Tl2CuZnScTe4 (space group R3m), temperature: 600, doping: 19 | r2SCAN with spin-orbit coupling | conductivity mass with 10¹⁹ electrons per cm³ at 600 K: 1.37 mₑ | peak power factor with electrons at 600 K for 10 fs: 32.2 μW/(cm K²) | peak power factor with electrons at 600 K for 10 fs along the best axis: 43.3 μW/(cm K²) | conductivity mass with 10¹⁹ holes per cm³ at 600 K: 0.45 mₑ | peak power factor with holes at 600 K for 10 fs: 7.8 μW/(cm K²) | peak power factor with holes at 600 K for 10 fs along the best axis: 11.1 μW/(cm K²)